Computed values

We ran DFT-LDA on the SnSi2Ge3 (100) surface in I-4m2 (4.1 Å slab, dangling bonds saturated with H) and found that its valence band maximum below the vacuum level is 4.58 eV.